Q: What does DFT (PBE) give for ZrTiN2 (Pmmn)?
A: The a-axis length is 3.130 Å, the lattice parameter b is 4.455 Å and the c-axis lattice parameter is 6.265 Å.

Q: What does DFT (PBE) give for a Bi-on-Si substitution in O4SiSn (I-4) (sublattice concentration 1/5)?
A: The net spin magnetic moment per cell is 1 μB and the highest spin magnetic moment among all atomic sites is 0.156 μB.

In the lab, TiN (Fm-3m) shows a work function of 4.7 eV.
Q: What does DFT (PBEsol) give for the (110) surface of rock-salt TiN (Fm-3m) (10.4 Å film)?
A: The E_vac − E_F is 3.21 eV.

Task: estimate the DFT (PBE) result for Ti2Ag (I4/mmm).
Answer: mean atomic volume 17.3 Å3/atom